According to PBEsol, LaScGa2 (P4/mmm, tetragonal) (uniaxially strained by +1% along [001]) has a lowest zone-centre optic mode frequency (negative when imaginary) of 88.48 cm-1. At the r²SCAN level, AuZnGe (F-43m, cubic) shows a lowest zone-centre optic mode frequency (negative when imaginary) of 130.1 cm-1, an electron-phonon coupling constant λ of 0.664 and an electron mean free path (EMFP) at 300 K of 8.514 nm. According to vdW-DF-cx, Zn3CdBi2P2N8 (P1, triclinic) (with the lattice vectors of Zn3CdIn2P2N8) has a calculated E_g (direct) of 1.765 eV. At the LDA level, ordered GeS0.5Te0.5 (Cm, monoclinic) (-0.5% (001) biaxial strain) shows a strain-induced change in total energy of 0.288 meV per atom and a mean biaxial stress (tension positive) of -0.414 GPa. According to rSCAN, SbVO4 (I41/amd, tetragonal) has a harmonic average of the effective mass of holes over crystal directions of 0.468 m_0. According to MACE-MPA-0 (machine-learned potential), SrY2P (R-3m, rhombohedral) has an elastic stiffness c11 of 73.75 GPa, an elastic stiffness c12 of 20.92 GPa, an elastic stiffness c13 of 17.76 GPa, an elastic stiffness c33 of 45.78 GPa and an elastic stiffness c44 of 0.98 GPa. According to AM05+U, EuIr3B2 (P6/mmm, hexagonal) has a volume of 13.4 Å3/atom. At the LDA level, KMg3ZnPAs2 (Pmm2, orthorhombic) shows an E_f of -0.56 eV per atom.